Crystal & Space group & expt. & Theory & ΔEf [eV atom⁻¹] \\
\hline
orthorhombic K16O7(O2) & Immm, orthorhombic & - & DFT-r2SCAN & -1.15 \\
inverse Heusler Fe2CoSi & F-43m, cubic & - & DFT-r2SCAN & -0.32 \\
CoAl3Te & P4/nmm & - & r2SCAN+rVV10 & -0.32 \\
hexagonal Li-Ti-Ir-Ga compound LiTi3Ir2Ga3 & P-62m, hexagonal & - & DFT-r2SCAN & -0.67 \\
hexagonal niobium ditelluride & P63/mmc, hexagonal & - & DFT-r2SCAN & -0.55 \\
orthorhombic molybdenum nickel silicide (MoNiSi) & Pnma, orthorhombic & - & DFT-r2SCAN & -0.48 \\
CaCuP & P63/mmc & - & r2SCAN+rVV10 & -1.00 \\
RbLi2AsS4 & I-42m & - & DFT-r2SCAN & -0.99 \\
orthorhombic Na2SnOTe & Immm, orthorhombic & - & DFT-r2SCAN & -1.07 \\
BaSrIn2O5 & P4/mmm & - & DFT-r2SCAN & -2.32 \\
triclinic Ag4TeSe3S4 & P1, triclinic & - & DFT-r2SCAN & -0.03 \\
KBr3 & I4/mcm & - & r2SCAN+rVV10 & -0.98 \\
monoclinic rubidium sodium titanium oxide (Rb3Na5Ti4O12) & P2, monoclinic & - & r2SCAN+rVV10 & -2.68 \\
rhombohedral AgAsSe2 & R-3m, rhombohedral & AgAsSe2 (phase not stated): formation enthalpy = -54.4 kJ/mol (298 K, EMF) & r2SCAN+rVV10 & -0.10 \\
hexagonal yttrium scandium gold silicide (YScAu2Si2) & P-6m2, hexagonal & - & DFT-r2SCAN & -0.83 \\
Cs3Pb2F7 & Cmc21 & - & DFT-r2SCAN & -2.73 \\